When gaseous GeI2 (name: diiodogermylene) is calculated with ωB97M-V//ωB97X-D3(BJ), the I 5p share of the orbital emptied by vertical ionization is 66 %, the Ge 4p share of the orbital emptied by vertical ionization is 17 %, the Ge 4s share of the orbital emptied by vertical ionization is 15 % and the root-mean-square radius of the orbital emptied by vertical ionization is 2.4 Å. We ran ωB97M-V//ωB97X-D3(BJ) on gaseous CF2ICF2I (name: tetrafluoro-1,2-diiodoethane) and found that its I 5p share of the orbital emptied by vertical ionization is 98 % and its root-mean-square radius of the orbital emptied by vertical ionization is 2.0 Å. We ran ωB97M-V//ωB97X-D3(BJ) on gaseous InI2 (name: indium diiodide) and found that its I 5p share of the orbital emptied by vertical ionization is 45 %, its In 5s share of the orbital emptied by vertical ionization is 33 %, its In 5p share of the orbital emptied by vertical ionization is 17 %, its share of the orbital emptied by vertical ionization that lies outside the free atoms' occupied shells is 5 % and its root-mean-square radius of the orbital emptied by vertical ionization is 2.4 Å. We ran ωB97M-V//ωB97X-D3(BJ) on gaseous SiI3 (name: triiodosilyl radical) and found that its I 5p share of the orbital emptied by vertical ionization is 49 %, its Si 3p share of the orbital emptied by vertical ionization is 30 %, its Si 3s share of the orbital emptied by vertical ionization is 18 % and its root-mean-square radius of the orbital emptied by vertical ionization is 2.3 Å. We ran ωB97M-V//ωB97X-D3(BJ) on gaseous [AlI3]2 (name: aluminium triiodide dimer) and found that its I 5p share of the orbital emptied by vertical ionization is 98 % and its root-mean-square radius of the orbital emptied by vertical ionization is 3.0 Å. We ran ωB97M-V//ωB97X-D3(BJ) on gaseous C2H5I (name: iodoethane) and found that its I 5p share of the orbital emptied by vertical ionization is 96 % and its root-mean-square radius of the orbital emptied by vertical ionization is 1.5 Å. When gaseous SOI2 (name: diiodooxosulfur) is calculated with ωB97M-V//ωB97X-D3(BJ), the I 5p share of the orbital emptied by vertical ionization is 49 %, the O 2p share of the orbital emptied by vertical ionization is 27 %, the S 3p share of the orbital emptied by vertical ionization is 15 %, the S 3s share of the orbital emptied by vertical ionization is 6 % and the root-mean-square radius of the orbital emptied by vertical ionization is 2.2 Å. We ran ωB97M-V//ωB97X-D3(BJ) on gaseous InI (name: indium monoiodide) and found that its I 5p share of the orbital emptied by vertical ionization is 53 %, its In 5s share of the orbital emptied by vertical ionization is 30 %, its In 5p share of the orbital emptied by vertical ionization is 14 % and its root-mean-square radius of the orbital emptied by vertical ionization is 2.3 Å.